Calculated properties

compound, space group, system, method, remark, result, measured
MnZn2O3, Cc, -, r2SCAN, -, calculated largest energy gap near the Fermi level 0.426 eV; calculated energy gap between occupied and unoccupied states 0.426 eV, -
BeAg₂SnSe₄, I-4, -, r2SCAN+rVV10, -, calculated band gap Eg 0.85 eV, -
Sr₂Ni₄Ga₃Sn, C222, "Tl replacing Ga (4-fold site), 1-in-9 replacement", PBEsol, -, DOS near EF (about ±0.4 eV) 0.587 states/eV per atom, -
Ca₂Au₃InAl₄, P-4m2, "neutral In-on-Au antisite defect (5-fold site), 30-atom supercell, referenced to the pure elements", HSE06, doubtful: it includes the strain energy of another functional's geometry, ΔEf 1.38 eV, -
NiCd₃(111), Pm-3m, 4.7 Å thick film, r2SCAN, -, work function Φ 4.15 eV, -
Ta7NbN4, P3m1, "neutral Ta vacancy (site 5 of 7), 48-atom cell", r2SCAN+SOC, -, DOS near EF (about ±0.4 eV) 0.414 states/eV per atom, -
LiCuIn2Se4, I-42m, "neutral Se vacancy, 32-atom cell, from the pure elements", HSE06, doubtful: it includes the strain energy of another functional's geometry, ΔEf 2.70 eV, -
MnPt5Ni6, Cmmm, -, PET-OMat-S (machine-learned potential), -, K0 163 GPa, -
Sn₈Si₇C, P1, -, HSE06, -, DOS near EF (about ±0.4 eV) 0.089 states/eV per atom, -
wurtzite GaN, P63mc, -, HSE06, -, calculated largest energy gap near the Fermi level 3.207 eV; calculated energy gap between occupied and unoccupied states 3.207 eV, "band gap = 3.44 eV (2H, direct)"
SnSSe, P3m1, "P replacing Se (site 4 of 4), 8.33% P-doped", BLYP+D3, -, calculated energy gap between occupied and unoccupied states 0.000 eV, -
CaZnIn(10-10), P-62m, 6.3 Å thick film, r2SCAN+rVV10, -, calculated band gap Eg 0.00 eV, -
Au₃In₂Bi₂, C2/m, -, HSE06, doubtful: it includes the strain energy of another functional's geometry, formation energy -0.04 eV atom⁻¹, -
Cs₂PdS₂(110), Cmc2₁, 10.6 Å thick film, HSE06, -, γ_surf 0.48 J/m², -
In₂AlP₃, C222₁, "neutral P-on-Al antisite defect, 24-atom supercell, referenced to the pure elements", PET-OMAD-S (machine-learned potential), -, ΔEf 2.53 eV, -
BaLiBiTe₃, P2₁/m, -, MACE-MPA-0 (machine-learned potential), -, formation energy -0.96 eV atom⁻¹, -